NiFe₅, (010)-oriented film, roughly 15 Å in thickness, a {110} face of the cubic parent, outermost iron substituted with manganese
functional: hybrid DFT (HSE06)
remark: doubtful: the result may owe much to the strain of another method's geometry
density of electronic states g(E) within roughly 0.2 eV on either side of the Fermi level: 0.344 states/eV per atom
spin polarization near the Fermi level: -44.39 %
maximum local spin moment: 3.970 Bohr magnetons

CoZrHfSi₂ in C2/m
functional: hybrid DFT (HSE06)
density of electronic states g(E) within roughly 0.2 eV on either side of the Fermi level: 0.463 states/eV per atom

La6AgGa in I4/mmm
functional: HSEsol
density of electronic states g(E) within roughly 0.2 eV on either side of the Fermi level: 0.972 states/eV per atom

Al₄PtGe, (101)-oriented film, thickness ≈ 14 Å, indices referred to the ordered cell, Ga substituted for the outermost Al
functional: DFT (r2SCAN)
density of electronic states g(E) within roughly 0.2 eV on either side of the Fermi level: 0.254 states/eV per atom

Hf₂CSb in P6₃/mmc, (11-20) surface plane, t_film = 8.4 Å
functional: DFT (PBEsol)
density of electronic states g(E) within roughly 0.2 eV on either side of the Fermi level: 0.438 states/eV per atom

NiRuSc₂ in P4/mmm
functional: DFT (r2SCAN)
density of electronic states g(E) within roughly 0.2 eV on either side of the Fermi level: 0.382 states/eV per atom

PtSrBaGe in R3m, (11-20) surface plane, t_film = 11.0 Å
functional: DFT (r2SCAN)
density of electronic states g(E) within roughly 0.2 eV on either side of the Fermi level: 0.793 states/eV per atom

AuAg5 in P-62m, (10-10) surface, 12.9 Å film
functional: hybrid DFT (HSE06)
density of electronic states g(E) within roughly 0.2 eV on either side of the Fermi level: 0.224 states/eV per atom

CaMgIn in Pnma, (001) surface, 8.7 Å film
functional: AM05
density of electronic states g(E) within roughly 0.2 eV on either side of the Fermi level: 0.812 states/eV per atom

CuPd₂V in P4/mmm, (110) surface plane, t_film = 7.7 Å
functional: DFT (PBEsol)
density of electronic states g(E) within roughly 0.2 eV on either side of the Fermi level: 0.915 states/eV per atom

Zn₂ZrMg in Fm-3m, (110) surface plane, t_film = 6.9 Å
functional: HSEsol
density of electronic states g(E) within roughly 0.2 eV on either side of the Fermi level: 0.434 states/eV per atom

ordered WGe₀.₅Si₁.₅ in Immm, (010) surface plane, t_film = 11.9 Å
functional: MGGAC
density of electronic states g(E) within roughly 0.2 eV on either side of the Fermi level: 0.320 states/eV per atom